Simulation summary

monoclinic NaScSnO4 (sodium scandium tin oxide) [P21/c, #14] / HSE06 / calculated Eg (direct) 4.65 eV
orthorhombic MgCrVO4 (magnesium chromium vanadium oxide) [Imma, #74] / r²SCAN / formation energy -2.70 eV atom⁻¹
trigonal BaBeGeO4 [P31c, #159], (10-10)-oriented surface / r²SCAN / E_vac − E_VBM 4.88 eV
orthorhombic YTaC2 (yttrium tantalum carbide) [Pnma, #62] / r²SCAN / bulk modulus 186 GPa
tetragonal HfCd intermetallic [P4mm, #99] / r²SCAN / elastic shear modulus 40 GPa / modulus of elasticity 104 GPa
monoclinic Al2TeSe2 [Cc, #9] / HSE06 / calculated band gap 1.88 eV
C-type lanthanum(III) oxide / r²SCAN / elongation of the equilibrium morphology 1 / ECS flatness 1 / ⟨γ⟩_Wulff 0.75 J m-2 / formation energy E_f of 5 nm NPs -3.558 eV atom⁻¹ / sphericity of the Wulff shape 0.85
trigonal InHf2ZrS6 (indium hafnium zirconium sulfide) [P-31m, #162] / r²SCAN+rVV10 / average volume per atom 25.9 Å³ per atom